DFT-PBE gives the (11-20) surface plane of TiHfSbP (space group P6_3mc) (3.7-Å-thick slab) an average distance from each atom to its closest neighbor of 2.523 Å, a film thickness measured between the outermost atomic centers of 3.232 Å and a smallest interatomic separation of 2.403 Å.
DFT-PBEsol gives the (11-20) surface plane of SnZnCTe (space group R3m) (5.6-Å-thick slab) an average distance from each atom to its closest neighbor of 2.122 Å, a film thickness measured between the outermost atomic centers of 4.569 Å and a smallest interatomic separation of 1.372 Å.
DFT-PBEsol predicts that a (101) film of RbInTe2 (about 8 Å thick, with Cs for the outermost Rb) has an average distance from each atom to its closest neighbor of 2.959 Å, a vertical distance between the top and bottom atoms of 6.941 Å and a distance from a substituent to the closest unsubstituted atom of the slab of 3.729 Å.
DFT-PBE gives the (001) surface plane of FeMnGe2 (space group P2_1) (9.4-Å-thick slab) an average distance from each atom to its closest neighbor of 2.414 Å, a film thickness measured between the outermost atomic centers of 8.935 Å and a smallest interatomic separation of 2.362 Å.
DFT (r2SCAN) gives the (001) surface plane of CsI3 (space group Pnma) (10.1-Å-thick slab) an average distance from each atom to its closest neighbor of 3.151 Å, a film thickness measured between the outermost atomic centers of 10.03 Å and a smallest interatomic separation of 2.825 Å.
DFT (r2SCAN) gives the (11-20) surface plane of Ga4CdAs4S (space group R3m) (8.0-Å-thick slab) an average distance from each atom to its closest neighbor of 2.409 Å, a film thickness measured between the outermost atomic centers of 6.547 Å and a smallest interatomic separation of 2.236 Å.
DFT-PBEsol gives the (110) surface of W6Mo (space group C2/m) (8.6 Å film) an average distance from each atom to its closest neighbor of 2.612 Å, a film thickness measured between the outermost atomic centers of 7.647 Å and a smallest interatomic separation of 2.520 Å.
r2SCAN+D3(BJ) predicts that a sheet of VOCl (space group Pmmn) (2 layers) has an average distance from each atom to its closest neighbor of 2.098 Å, a vertical distance between the top and bottom atoms of 13.15 Å and an average layer spacing d_avg of 7.917 Å.
DFT (r2SCAN) predicts that the (100) surface plane of MoW2Si6 (space group Fmmm) (9.1-Å-thick slab) has an average distance from each atom to its closest neighbor of 2.520 Å, a film thickness measured between the outermost atomic centers of 6.870 Å and a smallest interatomic separation of 2.489 Å.
DFT (r2SCAN) gives the (001) surface of Pb2SeTe (space group P-1) (7.3 Å film) an average distance from each atom to its closest neighbor of 2.964 Å, a film thickness measured between the outermost atomic centers of 6.277 Å and a smallest interatomic separation of 2.912 Å.
DFT-PBEsol gives the (001) surface plane of r-Al2Ti (6.0-Å-thick slab) an average distance from each atom to its closest neighbor of 2.722 Å, a film thickness measured between the outermost atomic centers of 4.185 Å and a smallest interatomic separation of 2.685 Å.
PBE+D3(BJ) predicts that a freestanding sheet of FePSe3 (space group R-3) (thickness of 3 layers) (remark: doubtful) has an average distance from each atom to its closest neighbor of 2.293 Å, a vertical distance between the top and bottom atoms of 14.29 Å and an average layer spacing d_avg of 5.669 Å.
DFT-PBEsol gives the (11-20) surface of Cd2SSe (space group P3m1) (8.4 Å film) an average distance from each atom to its closest neighbor of 2.502 Å, a film thickness measured between the outermost atomic centers of 6.929 Å and a smallest interatomic separation of 2.442 Å.
DFT (r2SCAN) gives the (001) surface plane of rock-salt MgSe (space group Fm-3m) (16.3-Å-thick slab) an average distance from each atom to its closest neighbor of 2.688 Å, a film thickness measured between the outermost atomic centers of 13.85 Å and a smallest interatomic separation of 2.612 Å.
DFT-PBEsol gives the (110) surface plane of FeHfSe (space group F-43m) (4.1-Å-thick slab) (remark: doubtful) an average distance from each atom to its closest neighbor of 2.341 Å, a film thickness measured between the outermost atomic centers of 2.078 Å and a smallest interatomic separation of 2.308 Å.
DFT-PBEsol gives the (100) surface of Ga3PBi2 (space group Imm2) (8.5 Å film) an average distance from each atom to its closest neighbor of 2.474 Å, a film thickness measured between the outermost atomic centers of 7.126 Å and a smallest interatomic separation of 2.325 Å.
DFT-PBEsol gives the (111) surface plane of MgLa3 (space group Pm-3m) (8.7-Å-thick slab) an average distance from each atom to its closest neighbor of 3.475 Å, a film thickness measured between the outermost atomic centers of 5.737 Å and a smallest interatomic separation of 3.460 Å.
DFT-PBEsol predicts that the (11-20) surface plane of PtRh (space group R-3m) (6.8-Å-thick slab) has an average distance from each atom to its closest neighbor of 2.611 Å, a film thickness measured between the outermost atomic centers of 5.290 Å and a smallest interatomic separation of 2.568 Å.
rev-vdW-DF2 gives a sheet of α-GeSe (space group Pnma) (2 layers) an average distance from each atom to its closest neighbor of 2.553 Å, a vertical distance between the top and bottom atoms of 8.121 Å and an average layer spacing d_avg of 5.546 Å.
DFT-PBEsol predicts that the (11-20) surface of SnGeSTe (space group R3m) (6.2 Å film) has an average distance from each atom to its closest neighbor of 2.566 Å, a film thickness measured between the outermost atomic centers of 4.264 Å and a smallest interatomic separation of 2.444 Å.
DFT-PBEsol predicts that the (001) surface plane of Pd4Se (space group P-42_1c) (5.6-Å-thick slab) has an average distance from each atom to its closest neighbor of 2.391 Å, a film thickness measured between the outermost atomic centers of 5.226 Å and a smallest interatomic separation of 2.365 Å.
DFT-PBEsol gives the (001) surface plane of fcc Ni (8.7-Å-thick slab) an average distance from each atom to its closest neighbor of 2.414 Å, a film thickness measured between the outermost atomic centers of 6.827 Å and a smallest interatomic separation of 2.405 Å.
DFT (r2SCAN) gives the (110) surface of AlN (space group F-43m) (10.8 Å film) an average distance from each atom to its closest neighbor of 1.849 Å, a film thickness measured between the outermost atomic centers of 9.227 Å and a smallest interatomic separation of 1.779 Å.
DFT-PBE gives the (010) surface plane of m-HfO2 (10.4-Å-thick slab) an average distance from each atom to its closest neighbor of 2.040 Å, a film thickness measured between the outermost atomic centers of 9.396 Å and a smallest interatomic separation of 1.925 Å.
rev-vdW-DF2 gives a freestanding sheet of orthorhombic GeS (thickness of 3 layers) an average distance from each atom to its closest neighbor of 2.440 Å, a vertical distance between the top and bottom atoms of 13.13 Å and an average layer spacing d_avg of 5.253 Å.
DFT-PBEsol predicts that the (110) surface plane of PbAuNa (space group Fmmm) (4.9-Å-thick slab) has an average distance from each atom to its closest neighbor of 2.848 Å, a film thickness measured between the outermost atomic centers of 3.879 Å and a smallest interatomic separation of 2.793 Å.
DFT-PBE gives the (100) surface plane of AlYLiSi2 (space group Imm2) (8.1-Å-thick slab) an average distance from each atom to its closest neighbor of 2.607 Å, a film thickness measured between the outermost atomic centers of 6.446 Å and a smallest interatomic separation of 2.337 Å.
DFT-PBE gives the (010) surface plane of WCoP (space group Pnma) (3.8-Å-thick slab) an average distance from each atom to its closest neighbor of 2.296 Å, a film thickness measured between the outermost atomic centers of 2.243 Å and a smallest interatomic separation of 2.197 Å.
DFT-PBEsol predicts that the (11-20) surface plane of AlScY2O6 (space group R-3) (8.2-Å-thick slab) has an average distance from each atom to its closest neighbor of 1.965 Å, a film thickness measured between the outermost atomic centers of 7.147 Å and a smallest interatomic separation of 1.832 Å.
r2SCAN+D3(BJ) predicts that a freestanding sheet of ZrHf2S4Se2 (space group C2/m) (thickness of 2 layers) has an average distance from each atom to its closest neighbor of 2.565 Å, a vertical distance between the top and bottom atoms of 9.195 Å and an average layer spacing d_avg of 6.011 Å.
DFT (r2SCAN) gives the (001) surface of Pb3SSe2 (space group Immm) (6.4 Å film) an average distance from each atom to its closest neighbor of 2.965 Å, a film thickness measured between the outermost atomic centers of 4.216 Å and a smallest interatomic separation of 2.912 Å.
DFT-PBE predicts that the (11-20) surface plane of MoNbCN (space group P3m1) (7.3-Å-thick slab) has an average distance from each atom to its closest neighbor of 2.084 Å, a film thickness measured between the outermost atomic centers of 5.751 Å and a smallest interatomic separation of 2.011 Å.